Simulation summary

## CaSc2ZrO6 [No. 146], strained +3.6% in shear between [11-20] and [0001]
r²SCAN0 results
theoretical smallest direct gap: 7.305 eV

## K2AgAuH6 [No. 139]
PET-MAD-S 1.6 (machine-learned potential) results
elastic Debye temperature: 278.1 K

## Cu2GaSbSe4 [No. 121]
PBEsol results
volume: 23.7 Å³ per atom

## γ-GaSe [R3m], +3% shear strain between [11-20] and [1-100]
rVV10 results
remark: without LO-TO splitting
top optical phonon: 287 cm⁻¹
experiment: unstrained GaSe (γ, R3m): highest zone-centre phonon = 307.4 cm⁻¹ (single crystal, 298 K, A1 mode, Raman scattering)